{"compound": "4H-SiC", "space_group": "P63mc", "system": "interstitial N next to interstitial N, 4H polytype, charge -1, spin 1/2, about C1 symmetry, nucleus: Si with 4 C at 1.90 to 1.99 Å and 1 N at 1.97 Å, 1.97 Å from the atom with the most spin", "method": "PBEsol on HSE06 geometries", "remark": "this charge is never the stable one", "net spin on the atom (in its Voronoi cell) [electrons]": 0.012}
{"compound": "diamond cubic Si", "space_group": "Fd-3m", "system": "Al on Si's site next to Au on Si's site, charge -1, spin 1/2, about Cs symmetry, nucleus: Si with 4 Si at 2.36 Å, 3.82 Å from the atom with the most spin, mean of 2 alike", "method": "PBEsol on HSE06 geometries", "net spin on the atom (in its Voronoi cell) [electrons]": 0.031}
{"compound": "monoclinic HfO2", "space_group": "P21/c", "system": "interstitial H next to interstitial H, charge +1, spin 1/2, about C1 symmetry, nucleus: Hf with 7 O at 2.05 to 2.26 Å, 5.64 Å from the atom with the most spin", "method": "PBEsol on HSE06 geometries", "remark": "this charge is never the stable one", "net spin on the atom (in its Voronoi cell) [electrons]": 0.012}
{"compound": "beta-Si3N4", "space_group": "P63/m", "system": "interstitial H next to interstitial O, charge 0, spin 1/2, about C1 symmetry, nucleus: Si with 4 N at 1.72 to 1.76 Å, 2.82 Å from the atom with the most spin", "method": "DD-PBE0 on HSE06 geometries", "remark": "this charge is never the stable one", "net spin on the atom (in its Voronoi cell) [electrons]": 0.001}